Computed values

formula & symmetry & theory & result \\
\hline
Pd5Cu4Ga & P4/mmm & DFT-r2SCAN & K_0 173 GPa \\
ZrCoP & P6₃/mmc & DFT-r2SCAN & mean atomic volume 14.6 Å³ per atom \\
C22H20N4O6 & P-1 & r2SCAN+rVV10 shifted to the HSE06 gap & refractive index for 589 nm light polarised at an angle of 17° to the b-axis 1.53; refractive index at 589 nm nearly normal to the bc plane 1.81; refractive index (589 nm, 17° from c) 2.39 \\
CaSn2Bi & P4/mmm & r2SCAN+rVV10 & Im ε_inter at ħω = 0.5 eV 83; Im ε_inter at ħω = 0.75 eV 70; Im ε_inter at ħω = 1 eV 59; Im ε_inter at ħω = 1.25 eV 41; Im ε_inter at ħω = 1.5 eV 29; Im ε_inter at ħω = 2 eV 18 \\